Computed values

crystal	space group	case	method	remark	result
ordered In0.5Al0.5P	P-4m2, #115	fluorine replacing phosphorus	r²SCAN	-	Bader charge of the F atom in charge state +2 -0.92 e; Bader charge of the F atom in charge state 0 -1.00 e; Bader charge of the F atom in charge state -1 -1.00 e; Bader charge of the F atom in charge state -2 -0.94 e
ordered ZnSe0.25S0.75	P-43m, #215	fluorine interstitial defect, an ordered alloy	r²SCAN	-	Bader charge of the F atom in charge state +1 -0.78 e; Bader charge of the F atom in charge state -1 -0.82 e
F interstitial in a TiN(001)/monoclinic HfO2(010)/TiN(001) stack containing 3.7 additional O per nm²	-	2.3 Å inside the electrode from interface 1, 9.4×10¹³ per cm²	GGA-PBEsol	one site in one model; the defect moves or rebonds away from this site	QTAIM atomic charge of F -0.85 e